Within DFT (PBEsol), tetragonal Cu₂MgS₄Si (space group I4̄2m) is found to have a compression modulus of 84 GPa.

tetragonal CaMo₂O₈Sr (space group I4̄) was studied in DFT-LDA, where its compression modulus equals 88 GPa.

Within PET-OMat-S+D3(BJ) (machine-learned potential), trigonal As₄Ca₃Cu₂Mg₂ (space group P3̄m1) is found to have a compression modulus of 63 GPa.

Within PET-OMat-S (machine-learned potential), rhombohedral I₆InK₂Tl (space group R3) is found to have a compression modulus of 11 GPa.

Within PET-OMAD-S (machine-learned potential), hexagonal diamond (carbon) is found to have a compression modulus of 429 GPa. Measurements on C (diamond, Fd-3m) find a bulk modulus of 460 GPa.

Al2BiSbTe4 (space group P2/m) was studied in DFT (PBEsol), where its compression modulus equals 56 GPa.

Within DFT (PBEsol), orthorhombic As₂GaIn₃N₂ (space group Cmm2) is found to have a compression modulus of 88 GPa.

Within DFT (PBEsol), Ti3Ta2NbC6 (space group P-3m1) is found to have a compression modulus of 299 GPa.